Computed values

MgSnBi2 in R3m by DFT (PBEsol) → density of states N(E) averaged over approximately EF ± 0.2 eV 0.368 states/eV per atom, mean Fermi speed 7.112 10⁵ m/s
In7 P3 Sb4 in Imm2, -0.5% [100] uniaxial strain by MACE-MPA-0 (machine-learned potential) → strain-induced change in total energy 0.136 meV atom⁻¹, uniaxial normal stress (compression negative) -0.276 GPa
Bi2 Ge1 Se2 Te2 in I4̄m2 by PET-MAD-S 1.6 (machine-learned potential) → cell volume per atom 31 Å³/atom
Ge1 Si9 in R3m by DFT (PBEsol) → hole effective mass mh* harmonically averaged over directions 0.208 m₀